Calculated properties

Formula, Space group, System, Theory, Remark, Result
HfO2, P21/c, "baddeleyite structure, axes a < b < c, β = 100°, in shear on (011) along [-100], other stresses relaxed", DFT (r2SCAN), -, ε⊥ (normal to the slip plane) at shear strain γ = 17.5% -1.5 %
Au (gold), "Fm-3m, No. 225", fully relaxed (111)[-1-12] shear deformation, DFT (r2SCAN), past the first instability in r2SCAN, ε⊥ (normal to the slip plane) at shear strain γ = 10.5% 2.4 %; ε⊥ (normal to the slip plane) at shear strain γ = 12.2% 3.2 %; ε⊥ (normal to the slip plane) at shear strain γ = 14% 4.0 %; ε⊥ (normal to the slip plane) at shear strain γ = 15.7% 4.7 %; ε⊥ (normal to the slip plane) at shear strain γ = 17.5% 5.5 %; ε⊥ (normal to the slip plane) at shear strain γ = 21% 7.0 %
ZrO2, P42/nmc, "tetragonal structure, in shear on (010) along [001], other stresses relaxed", DFT (r2SCAN), -, ε⊥ (normal to the slip plane) at shear strain γ = 5.7% 0.6 %; ε⊥ (normal to the slip plane) at shear strain γ = 6.1% 0.7 %; ε⊥ (normal to the slip plane) at shear strain γ = 7% 1.0 %
Al2O3 (aluminum oxide), "R-3c, No. 167", "corundum-type, under pure shear stress along [01-1-1] on (01-12)", DFT (r2SCAN), -, ε⊥ (normal to the slip plane) at shear strain γ = 1.4% 0.0 %; ε⊥ (normal to the slip plane) at shear strain γ = 3.5% 0.0 %; ε⊥ (normal to the slip plane) at shear strain γ = 7% 0.1 %; ε⊥ (normal to the slip plane) at shear strain γ = 10.5% 0.3 %; ε⊥ (normal to the slip plane) at shear strain γ = 14% 0.6 %; ε⊥ (normal to the slip plane) at shear strain γ = 17.5% 1.0 %
Si (silicon), "Fd-3m, No. 227", "ordered alloy with Ga substituting for 1 of 16 Si atoms, neutral Si15Ga supercell, space group F-43m, (111)[11-2] shear, all other stress components relaxed", DFT (r2SCAN), -, ε⊥ (normal to the slip plane) at shear strain γ = 42% -1.9 %; ε⊥ (normal to the slip plane) at shear strain γ = 45.5% -2.6 %
Ru (ruthenium metal), "P6_3/mmc, No. 194", fully relaxed (10-10)[0001] shear deformation, DFT (r2SCAN), -, ε⊥ (normal to the slip plane) at shear strain γ = 14.9% 0.2 %; ε⊥ (normal to the slip plane) at shear strain γ = 15.8% -0.1 %; ε⊥ (normal to the slip plane) at shear strain γ = 17.5% -1.0 %
Ta (tantalum metal), "Im-3m, No. 229", "isotropic in-plane tensile strain, (110) orientation, out-of-plane lattice spacing optimized", DFT (r2SCAN), -, perpendicular strain ε⊥ at an in-plane biaxial strain of 0.8% -0.9 %; perpendicular strain ε⊥ at an in-plane biaxial strain of 2% -2.1 %; perpendicular strain ε⊥ at an in-plane biaxial strain of 4% -4.6 %; perpendicular strain ε⊥ at an in-plane biaxial strain of 6% -7.1 %
InP, F-43m, "under a constant hydrostatic tension of 2 GPa, in shear on (111) along [11-2], other stresses relaxed, stress and strain counted from the hydrostatic state", DFT (r2SCAN), -, ε⊥ (normal to the slip plane) at shear strain γ = 42% -2.2 %; ε⊥ (normal to the slip plane) at shear strain γ = 45.5% -2.7 %; ε⊥ (normal to the slip plane) at shear strain γ = 49% -3.2 %
GaAs, F-43m, "in shear on (110) along [1-10], other stresses relaxed", DFT (r2SCAN), -, ε⊥ (normal to the slip plane) at shear strain γ = 1.4% 0.0 %; ε⊥ (normal to the slip plane) at shear strain γ = 3.5% -0.1 %; ε⊥ (normal to the slip plane) at shear strain γ = 7% -0.2 %; ε⊥ (normal to the slip plane) at shear strain γ = 10.5% -0.5 %; ε⊥ (normal to the slip plane) at shear strain γ = 14% -1.0 %; ε⊥ (normal to the slip plane) at shear strain γ = 17.5% -1.5 %
LiNbO3 (LN), "R3c, No. 161", "LiNbO3-type crystal, [1-100] shear loading on (0001), cell otherwise free to relax", DFT (r2SCAN), -, ε⊥ (normal to the slip plane) at shear strain γ = 1.4% 0.0 %; ε⊥ (normal to the slip plane) at shear strain γ = 3.5% 0.1 %; ε⊥ (normal to the slip plane) at shear strain γ = 7% 0.4 %; ε⊥ (normal to the slip plane) at shear strain γ = 10.5% 0.9 %; ε⊥ (normal to the slip plane) at shear strain γ = 12.2% 1.2 %; ε⊥ (normal to the slip plane) at shear strain γ = 14% 1.6 %
SrTiO3 (STO), "Pm-3m, No. 221", "cubic perovskite phase, pure shear stress on the (001) plane in the [110] direction", DFT (r2SCAN), "in r2SCAN the structure is unstable, or nearly so, even before it's strained", ε⊥ (normal to the slip plane) at shear strain γ = 1.4% 0.0 %; ε⊥ (normal to the slip plane) at shear strain γ = 3.5% 0.0 %; ε⊥ (normal to the slip plane) at shear strain γ = 7% 0.2 %; ε⊥ (normal to the slip plane) at shear strain γ = 10.5% 0.4 %; ε⊥ (normal to the slip plane) at shear strain γ = 14% 0.8 %; ε⊥ (normal to the slip plane) at shear strain γ = 17.5% 1.3 %
TaN, P-6m2, "WC-type structure, in shear on (10-10) along [-12-10], other stresses relaxed", DFT (r2SCAN), -, ε⊥ (normal to the slip plane) at shear strain γ = 1.4% 0.0 %; ε⊥ (normal to the slip plane) at shear strain γ = 3.5% 0.1 %; ε⊥ (normal to the slip plane) at shear strain γ = 7% 0.4 %; ε⊥ (normal to the slip plane) at shear strain γ = 10.5% 0.9 %; ε⊥ (normal to the slip plane) at shear strain γ = 14% 1.6 %; ε⊥ (normal to the slip plane) at shear strain γ = 17.5% 2.4 %